DFT results

We ran r2SCAN+rVV10 shifted to the HSE06 gap on monoclinic RuCaF6 [C2/m, monoclinic] and found that its computed excess of the optical onset over the energy gap is 0.08 eV, its threshold energy for direct absorption of 10 per micrometer is 4.14 eV, its coefficient of direct absorption for 589 nm light is 0.00 per μm and its photovoltaic efficiency limit of a 0.5 μm film from direct optical transitions is 3.0 %. When orthorhombic Pt2Pb4Sb2O13 [Imm2, orthorhombic] is calculated with r2SCAN shifted to the HSE06 gap, the computed excess of the optical onset over the energy gap is 0.89 eV, the threshold energy for direct absorption of 10 per micrometer is 2.86 eV, the coefficient of direct absorption for 589 nm light is 0.50 per μm and the photovoltaic efficiency limit of a 0.5 μm film from direct optical transitions is 14.2 %. We ran r2SCAN+U shifted to the HSE06 gap on tetragonal VTiMg14O16 [P4/mmm, tetragonal] and found that its computed excess of the optical onset over the energy gap is 1.61 eV, its threshold energy for direct absorption of 10 per micrometer is 4.81 eV, its coefficient of direct absorption for 589 nm light is 0.0077 per μm and its photovoltaic efficiency limit of a 0.5 μm film from direct optical transitions is 1.2 %. When Cs3AuSi4 [Pmmn] is calculated with r2SCAN shifted to the HSE06 gap, the computed excess of the optical onset over the energy gap is 0.14 eV, the threshold energy for direct absorption of 10 per micrometer is 1.52 eV and the photovoltaic efficiency limit of a 0.5 μm film from direct optical transitions is 28.7 %. When CaLaFeCrO6 [Pc] is calculated with r2SCAN+U shifted to the HSE06 gap, the computed excess of the optical onset over the energy gap is 0.02 eV, the threshold energy for direct absorption of 10 per micrometer is 2.32 eV, the coefficient of direct absorption for 589 nm light is 0.00 per μm and the photovoltaic efficiency limit of a 0.5 μm film from direct optical transitions is 18.7 %. We ran r2SCAN shifted to the HSE06 gap on Zn2SnGeAs4 [I-4] and found that its computed excess of the optical onset over the energy gap is 0.06 eV, its threshold energy for direct absorption of 10 per micrometer is 2.04 eV, its coefficient of direct absorption for 589 nm light is 13 per μm and its photovoltaic efficiency limit of a 0.5 μm film from direct optical transitions is 26.7 %. When tetragonal SnAg2CaS4 [I-42m, tetragonal] is calculated with r2SCAN+rVV10 shifted to the HSE06 gap, the computed excess of the optical onset over the energy gap is 0.03 eV, the threshold energy for direct absorption of 10 per micrometer is 3.05 eV, the coefficient of direct absorption for 589 nm light is 0.37 per μm and the photovoltaic efficiency limit of a 0.5 μm film from direct optical transitions is 19.5 %. We ran r2SCAN shifted to the HSE06 gap on orthorhombic ThMnSe3 [Cmcm, orthorhombic] and found that its computed excess of the optical onset over the energy gap is 0.80 eV, its threshold energy for direct absorption of 10 per micrometer is 2.83 eV, its coefficient of direct absorption for 589 nm light is 0.24 per μm and its photovoltaic efficiency limit of a 0.5 μm film from direct optical transitions is 10.9 %. We ran r2SCAN+rVV10 shifted to the HSE06 gap on orthorhombic Rb2P3 [Fmmm, orthorhombic] and found that its computed excess of the optical onset over the energy gap is 0.47 eV, its threshold energy for direct absorption of 10 per micrometer is 2.03 eV, its coefficient of direct absorption for 589 nm light is 11 per μm and its photovoltaic efficiency limit of a 0.5 μm film from direct optical transitions is 19.2 %. When monoclinic Fe4Mn2BaO11 [Cc, monoclinic] is calculated with r2SCAN+U shifted to the HSE06 gap, the computed excess of the optical onset over the energy gap is 0.30 eV, the threshold energy for direct absorption of 10 per micrometer is 3.32 eV, the coefficient of direct absorption for 589 nm light is 0.00 per μm and the photovoltaic efficiency limit of a 0.5 μm film from direct optical transitions is 7.7 %. When orthorhombic GaSrCsSe3 [Cmcm, orthorhombic] is calculated with r2SCAN+rVV10 shifted to the HSE06 gap, the computed excess of the optical onset over the energy gap is 0.13 eV, the threshold energy for direct absorption of 10 per micrometer is 4.20 eV, the coefficient of direct absorption for 589 nm light is 0.00 per μm and the photovoltaic efficiency limit of a 0.5 μm film from direct optical transitions is 15.3 %. When triclinic AuCuRbCl6 [P1, triclinic] is calculated with r2SCAN+rVV10 shifted to the HSE06 gap, the computed excess of the optical onset over the energy gap is 0.03 eV, the threshold energy for direct absorption of 10 per micrometer is 2.83 eV, the coefficient of direct absorption for 589 nm light is 0.00 per μm and the photovoltaic efficiency limit of a 0.5 μm film from direct optical transitions is 9.2 %. We ran r2SCAN+rVV10 shifted to the HSE06 gap on NbS2Br2 [C2/m] and found that its computed excess of the optical onset over the energy gap is 0.50 eV, its threshold energy for direct absorption of 10 per micrometer is 3.59 eV, its coefficient of direct absorption for 589 nm light is 0.00 per μm and its photovoltaic efficiency limit of a 0.5 μm film from direct optical transitions is 7.7 %. When InTiI4 [C2/m] is calculated with r2SCAN+U+rVV10 shifted to the HSE06 gap, the computed excess of the optical onset over the energy gap is 0.39 eV, the threshold energy for direct absorption of 10 per micrometer is 1.76 eV and the photovoltaic efficiency limit of a 0.5 μm film from direct optical transitions is 22.2 %. We ran r2SCAN shifted to the HSE06 gap with spin–orbit coupling on CsK3ZnBi2 [P63/mmc] and found that its computed excess of the optical onset over the energy gap is 0.58 eV, its threshold energy for direct absorption of 10 per micrometer is 1.60 eV, its coefficient of direct absorption for 589 nm light is 17 per μm and its photovoltaic efficiency limit of a 0.5 μm film from direct optical transitions is 14.0 %. We ran r2SCAN+U+rVV10 shifted to the HSE06 gap on monoclinic MnMgKCl6 [C2/c, monoclinic] and found that its computed excess of the optical onset over the energy gap is 0.08 eV, its threshold energy for direct absorption of 10 per micrometer is 2.69 eV, its coefficient of direct absorption for 589 nm light is 0.027 per μm and its photovoltaic efficiency limit of a 0.5 μm film from direct optical transitions is 15.2 %. We ran r2SCAN+rVV10 shifted to the HSE06 gap on trigonal ordered W0.5Mo0.5Se1.5S0.5 [P3m1, trigonal] and found that its computed excess of the optical onset over the energy gap is 1.08 eV, its threshold energy for direct absorption of 10 per micrometer is 2.09 eV, its coefficient of direct absorption for 589 nm light is 11 per μm and its photovoltaic efficiency limit of a 0.5 μm film from direct optical transitions is 7.0 %. We ran r2SCAN+rVV10 shifted to the HSE06 gap on orthorhombic CaB2Se6 [Cmce, orthorhombic] and found that its computed excess of the optical onset over the energy gap is 0.39 eV, its threshold energy for direct absorption of 10 per micrometer is 2.97 eV, its coefficient of direct absorption for 589 nm light is 0.00 per μm and its photovoltaic efficiency limit of a 0.5 μm film from direct optical transitions is 10.6 %. We ran r2SCAN+rVV10 shifted to the HSE06 gap on RbBa4Sb3O [I4/mcm] and found that its computed excess of the optical onset over the energy gap is 0.47 eV, its threshold energy for direct absorption of 10 per micrometer is 2.43 eV, its coefficient of direct absorption for 589 nm light is 2.2 per μm and its photovoltaic efficiency limit of a 0.5 μm film from direct optical transitions is 19.9 %. We ran r2SCAN+rVV10 shifted to the HSE06 gap on monoclinic NpGa2PbBr8 [P2/m, monoclinic] and found that its computed excess of the optical onset over the energy gap is 0.07 eV, its threshold energy for direct absorption of 10 per micrometer is 1.62 eV, its coefficient of direct absorption for 589 nm light is 5.4 per μm and its photovoltaic efficiency limit of a 0.5 μm film from direct optical transitions is 27.4 %. We ran r2SCAN shifted to the HSE06 gap on BaZnAsH [P3m1] and found that its computed excess of the optical onset over the energy gap is 0.24 eV, its threshold energy for direct absorption of 10 per micrometer is 2.22 eV, its coefficient of direct absorption for 589 nm light is 2.4 per μm and its photovoltaic efficiency limit of a 0.5 μm film from direct optical transitions is 18.4 %. When monoclinic MgSbS2Br [C2/m, monoclinic] is calculated with r2SCAN+rVV10 shifted to the HSE06 gap, the computed excess of the optical onset over the energy gap is 0.12 eV, the threshold energy for direct absorption of 10 per micrometer is 3.40 eV, the coefficient of direct absorption for 589 nm light is 0.00 per μm and the photovoltaic efficiency limit of a 0.5 μm film from direct optical transitions is 7.5 %. We ran r2SCAN+rVV10 shifted to the HSE06 gap on Cs2Bi2USe6 [C2/m] and found that its computed excess of the optical onset over the energy gap is 0.60 eV, its threshold energy for direct absorption of 10 per micrometer is 3.83 eV, its coefficient of direct absorption for 589 nm light is 0.00 per μm and its photovoltaic efficiency limit of a 0.5 μm film from direct optical transitions is 3.9 %. When rhombohedral SnBi2Te4 [R-3m, rhombohedral] is calculated with r2SCAN+rVV10 shifted to the HSE06 gap, the computed excess of the optical onset over the energy gap is 0.18 eV, the threshold energy for direct absorption of 10 per micrometer is 1.17 eV, the coefficient of direct absorption for 589 nm light is 100 per μm and the photovoltaic efficiency limit of a 0.5 μm film from direct optical transitions is 24.2 %. We ran r2SCAN+rVV10 shifted to the HSE06 gap on monoclinic Bi2Ba2O2Se3 [C2/m, monoclinic] and found that its computed excess of the optical onset over the energy gap is 0.12 eV, its threshold energy for direct absorption of 10 per micrometer is 2.67 eV, its coefficient of direct absorption for 589 nm light is 1.6 per μm and its photovoltaic efficiency limit of a 0.5 μm film from direct optical transitions is 20.7 %. When orthorhombic Y2SrGeN4 [Cmcm, orthorhombic] is calculated with r2SCAN shifted to the HSE06 gap, the computed excess of the optical onset over the energy gap is 0.49 eV, the threshold energy for direct absorption of 10 per micrometer is 3.38 eV, the coefficient of direct absorption for 589 nm light is 0.00 per μm and the photovoltaic efficiency limit of a 0.5 μm film from direct optical transitions is 9.8 %. We ran r2SCAN shifted to the HSE06 gap on tetragonal SnCaN2 [I-42d, tetragonal] and found that its computed excess of the optical onset over the energy gap is 0.04 eV, its threshold energy for direct absorption of 10 per micrometer is 3.43 eV, its coefficient of direct absorption for 589 nm light is 0.00 per μm and its photovoltaic efficiency limit of a 0.5 μm film from direct optical transitions is 14.4 %. When monoclinic ScAgKBr6 [C2, monoclinic] is calculated with r2SCAN+rVV10 shifted to the HSE06 gap, the computed excess of the optical onset over the energy gap is 0.12 eV, the threshold energy for direct absorption of 10 per micrometer is 1.24 eV, the coefficient of direct absorption for 589 nm light is 19 per μm and the photovoltaic efficiency limit of a 0.5 μm film from direct optical transitions is 24.8 %. We ran r2SCAN shifted to the HSE06 gap on monoclinic IrCoRbS3 [P21/m, monoclinic] and found that its computed excess of the optical onset over the energy gap is 0.02 eV, its threshold energy for direct absorption of 10 per micrometer is 2.41 eV, its coefficient of direct absorption for 589 nm light is 0.00 per μm and its photovoltaic efficiency limit of a 0.5 μm film from direct optical transitions is 19.1 %. When monoclinic Tc2CuTlO8 [C2/m, monoclinic] is calculated with r2SCAN shifted to the HSE06 gap, the computed excess of the optical onset over the energy gap is 0.05 eV, the threshold energy for direct absorption of 10 per micrometer is 1.86 eV, the coefficient of direct absorption for 589 nm light is 33 per μm and the photovoltaic efficiency limit of a 0.5 μm film from direct optical transitions is 31.0 %. When monoclinic ThNa2GeS4 [P2/m, monoclinic] is calculated with r2SCAN shifted to the HSE06 gap, the computed excess of the optical onset over the energy gap is 0.76 eV, the threshold energy for direct absorption of 10 per micrometer is 3.34 eV, the coefficient of direct absorption for 589 nm light is 0.00 per μm and the photovoltaic efficiency limit of a 0.5 μm film from direct optical transitions is 4.4 %. When YCu5S4 [Immm] is calculated with r2SCAN shifted to the HSE06 gap, the computed excess of the optical onset over the energy gap is 0.03 eV, the threshold energy for direct absorption of 10 per micrometer is 2.36 eV, the coefficient of direct absorption for 589 nm light is 6.3 per μm and the photovoltaic efficiency limit of a 0.5 μm film from direct optical transitions is 31.6 %.